DFT results

compound; system; functional; remark; result
the gas-phase reaction InEt3 → InHEt2 + C2H4; -; CCSD(T)//PBE0-D3(BJ); not checked against measurements; ΔH‡ (298 K), one step 140.1 kJ/mol
diamond cubic Si; Nbᵢ center, charge +1, spin 1, about C3v symmetry, nucleus: Si with 4 Si at 2.35 to 2.36 Å, 4.52 Å from the atom with the most spin, mean of 3 alike; DD-PBE0 on HSE06 geometries; "sensitive to the k-mesh; the isotropic part lacks core polarization"; "isotropic hyperfine interaction with the ²⁹Si nucleus 3.47 MHz; anisotropic part b of the silicon-29 hyperfine interaction (where A∥ = a + 2b) 0.24 MHz"